| compound | symmetry | case | method | remark | result |
|---|---|---|---|---|---|
| ZrCu2Hg | Fm-3m | - | PBEsol+SOC | - | N(E) within ~0.2 eV of E_F 0.333 states/eV per atom; average v_F 5.393 10⁵ m/s |
| rock-salt yttrium(III) nitride | Fm-3m | +1% isotropic strain within the (001) plane | HSE06 | - | lowest Γ-point phonon frequency excluding acoustic modes (imaginary reported as negative) 169.4 1/cm |
| MgFe2SiP | I4mm | on the lattice of CdFe2SiP | PBEsol+DMFT | - | computed bandgap energy 0.0 eV |
| SrLi2Al3 | P6/mmm | - | PBEsol | - | incompressibility 44 GPa |
| YAuSi | P63mc | - | HSE06 | - | computed bandgap energy 0.0 eV |
| LiVTe2 | P63/mmc | +1% isotropic strain within the (0001) plane | LDA | - | average volume per atom 20 Å³ per atom |
| Ba3Ti2SnO9 | P-3m1 | - | PBEsol | - | incompressibility 170 GPa |
| HfTi3Zr4N2 | Fmmm | - | PBEsol | - | formation energy -0.8 eV atom⁻¹ |
| ScNi4In | F-43m | - | HISS | - | N(E) within ~0.2 eV of E_F 0.483 states/eV per atom |
| Li2Mg2TlGaO6 | C2 | - | optB86b-vdW | - | computed minimum direct band gap 2.203 eV |
| Ag2BiAsO6 | C2 | uniaxial strain ε = +2.4% along [100] | PET-OMat-S (machine-learned potential) | - | lowest Γ-point phonon frequency excluding acoustic modes (imaginary reported as negative) 44.31 1/cm |
| Ga2B2AsBi3 | C2 | - | vdW-DF3-opt2 | - | N(E) within ~0.2 eV of E_F 0.034 states/eV per atom |
| V4LiCuC2 | P-6m2 | - | PBEsol | doubtful: the average over energy may be far from the value at the Fermi level itself, and can even change the other way | N(E) within ~0.2 eV of E_F 0.766 states/eV per atom |
| GeSnSeTe | R-3m | - | PET-OMat-S (machine-learned potential) | - | incompressibility 45 GPa |
| YCdGa | P63mc | 4 GPa | WC | - | average volume per atom 21 Å³ per atom |
| copper germanium telluride | Imm2 | uniaxial strain ε = -1.5% along [001] | PET-OMat-S (machine-learned potential) | without LO-TO splitting | top zone-centre optical mode 208 1/cm |